* LaAgAu₂ [I4/mmm], on the lattice of LaRhAu2: r2SCAN+SOC density of states within about 0.2 eV of the Fermi level 0.612 states/eV per atom, mean Fermi velocity 4.606 10⁵ m/s
* PdAl₂ [Fm3̄m], +6.75% shear strain between [110] and [001]: rSCAN density of states within about 0.2 eV of the Fermi level 0.367 states/eV per atom, mean Fermi velocity 10.80 10⁵ m/s, energy relative to the unstrained cell 9.546 meV/atom, shear stress 2.782 GPa
* Ga₃BN₂As₂ [Cm]: PBEsol+D3(BJ) density of states within about 0.2 eV of the Fermi level 0.068 states/eV per atom
* Fe₂Rh [Fd3̄m]: r2SCAN+SOC density of states within about 0.2 eV of the Fermi level 1.007 states/eV per atom, largest spin moment on one atom 2.873 μB, largest orbital moment on one atom, in size 0.096 μB
* WRu₃ [Pm3̄m]: r2SCAN+SOC density of states within about 0.2 eV of the Fermi level 0.844 states/eV per atom, mean Fermi velocity 5.073 10⁵ m/s, energy relative to the P63/mmc structure 39.88 meV/atom
* Mg₄RhAg [P4/mmm]: SCAN+rVV10 density of states within about 0.2 eV of the Fermi level 0.262 states/eV per atom
* Ni3AgN [Pm-3m]: r2SCAN+SOC density of states within about 0.2 eV of the Fermi level 0.728 states/eV per atom, largest spin moment on one atom 0.357 μB, largest orbital moment on one atom, in size 0.040 μB
* CaAs2 [C2/m]: GGA-PBEsol density of states within about 0.2 eV of the Fermi level 0.294 states/eV per atom, energy relative to the P21/m structure 99.75 meV/atom
* YCo₂B₂ [I4/mmm]: GAM (remark: doubtful: it relaxed to a cell whose proportions differ from the given one's by over 8%) density of states within about 0.2 eV of the Fermi level 0.537 states/eV per atom
* In₃P₂As [P3̄m1], +0.5% uniaxial strain along [0001]: r²SCAN density of states within about 0.2 eV of the Fermi level 0.450 states/eV per atom, Drude plasma energy (mean over directions) 5.793 eV, Drude plasma energy (in the basal plane) 5.880 eV, Drude plasma energy (along c) 5.613 eV, resistivity times mean free path, ρλ (mean over directions) 11.95 10⁻¹⁶ Ω m², resistivity times mean free path, ρλ (in the basal plane) 11.68 10⁻¹⁶ Ω m²
* LuO₂ [P1̄], on the lattice of LaO2: GGA-PBEsol (remark: doubtful: a control may not isolate what it is meant to, or may not be quite as described) density of states within about 0.2 eV of the Fermi level 0.477 states/eV per atom
* Cu₂GeS₂Se [Imm2], +1% biaxial strain in the (001) plane, other dimensions held: LDA density of states within about 0.2 eV of the Fermi level 0.060 states/eV per atom, energy relative to the unstrained cell 2.142 meV/atom, mean in-plane stress, positive in tension 1.753 GPa